Compound & System & Theory & Remark & Result \\
\hline
baddeleyite-type hafnium oxide & $\mathrm{Cu_{i}}$–$\mathrm{In_{Hf}}$ pair, charge +1, spin 1/2, about C1 symmetry, nucleus: Cu with 4 O at 1.90 to 1.93 Å, 1 In at 2.51 Å and 1 Hf at 2.58 Å, part of the defect and with the most spin & r²SCAN on HSE06 geometries & transition-metal guests' couplings missed their lab check; the orbital term is left out, and may be large & ⁶³Cu anisotropic hyperfine constant b (A∥ = a + 2b) -229 MHz \\
SiO$_2$/GaN structure with polar interfaces & N atom (bonded to 1 Si at 1.83 Å and 3 Ga at 1.93 to 1.96 Å; 3.1 Å from the defect's centre; 0.7 Å into the GaN from the interface at the N face (000-1) of GaN) at an N dangling bond (backed by three Ga) with O in place of the N (charge 0; 1.1 Å into the GaN from the interface at the N face (000-1) of GaN) in a stack & HSE06 ΔSCF & atoms' shifts narrowly missed their lab check; one small model of the interface & N 1s core-level shift relative to the mean binding energy inside defect-free GaN 0.25 eV \\